Simulation summary

Crystal  System  Method  Remark  Result
In-site-doped InSb (F-43m) with 2.3×10²⁰ Be atoms per cm³ (1.56% of that sublattice)  periodic dopants (q = 0), undoped r2SCAN+rVV10 cell  r²SCAN  the same calculation in HSE06 missed its lab check  change in m_opt with SOC relative to without SOC (undoped host, RBA, matched hole density) 20 %
AlAs (F-43m) with Be on 1.56% of the Al sites (3.4×10²⁰ cm⁻³)  periodic array of neutral dopants, at the undoped r2SCAN lattice  r²SCAN  the same calculation in HSE06 missed its lab check  change in m_opt with SOC relative to without SOC (undoped host, RBA, matched hole density) 24 %
wurtzite CdSe (P63mc) with In on 6.25% of the Cd sites (1.1×10²¹ cm⁻³)  periodic array of neutral dopants, at the undoped r2SCAN+rVV10 lattice  r²SCAN  the same calculation in HSE06 missed its lab check  optical effective mass change with SOC relative to the value without SOC (undoped host, rigid bands, equal electron count) 0.0 %
I_S-doped wurtzite CdS (P63mc, 6.25% of S sites, 1.2×10²¹ cm⁻³)  periodic dopants (q = 0), undoped r2SCAN+rVV10 cell  r²SCAN  the same calculation in HSE06 missed its lab check  optical effective mass change with SOC relative to the value without SOC (undoped host, rigid bands, equal electron count) 0.0 %